A defect pair of a substitutional Li impurity at the Ga site and a substitutional Al impurity at the Ga site (Li_{Ga}–Al_{Ga}) in GaN (gallium mononitride) (charge -1, spin 1/2, about C1 symmetry, nucleus: N with 4 Ga at 1.95 to 1.96 Å, 2.99 Å from the atom with the most spin, the higher in isotropic coupling's size of 2 such) was studied in r²SCAN on HSE06 geometries (remark: in a test radical the isotropic part was over 25% off the all-electron value), where its isotropic ¹⁴N hfcc equals 4.86 MHz and its axial part b of the ¹⁴N hyperfine interaction (A∥ = a_iso + 2b) equals 2.69 MHz.
Within PBEsol on HSE06 geometries, Mg on Al's site next to Zr on Al's site in wurtzite AlN (P63mc) (charge -1, spin 1/2, about Cs symmetry, nucleus: N with 3 Al at 1.84 to 1.88 Å and 1 Zr at 2.13 Å, 2.13 Å from the atom with the most spin, mean of 2 alike) is found to have an isotropic ¹⁴N hfcc of -1.52 MHz, an axial part b of the ¹⁴N hyperfine interaction (A∥ = a_iso + 2b) of 1.57 MHz, a ¹⁴N quadrupole coupling constant e²qQ/h of -0.66 MHz and a net unpaired spin inside the atomic Voronoi polyhedron of 0.048 electrons.
A defect pair of a vacant N site and a substitutional C impurity at the N site (Va_{N}–C_{N}) in h-boron nitride (P63/mmc) (at the measured lattice, charge +1, spin 1/2, about Cs symmetry, nucleus: N with 3 B at 1.44 to 1.45 Å, 2.58 Å from the atom with the most spin) was studied in DD-PBE0 on HSE06 geometries, where its isotropic ¹⁴N hfcc equals 0.70 MHz, its axial part b of the ¹⁴N hyperfine interaction (A∥ = a_iso + 2b) equals 1.29 MHz, its ¹⁴N quadrupole coupling constant e²qQ/h equals -0.20 MHz and its net unpaired spin inside the atomic Voronoi polyhedron equals 0.024 electrons.